first transition state in the aqueous cleavage of the Si-B bond of SiH2(OH)-BH3⁻ (a cluster model of boron-doped silicon) by F⁻ with NH4⁺, 3 further explicit waters, etchant at 1 mol/L, its parts already together, direct path with no adduct; at this point: 2 H transfers by B3LYP-D4/C-PCM -> Si-B distance (bond to the leaving group) 2.003 Å, magnitude of the imaginary frequency 631 cm-1